How well do first-principles methods describe κ-carbide Fe3AlC?

### Lattice constant a
| source | value | notes |
|---|---|---|
| PBEsol | 3.713 Å | calculated |
| PBE | 3.753 Å | calculated |
| r²SCAN | 3.793 Å | calculated |
| lab | 3.758 Å | CaTiO3 type |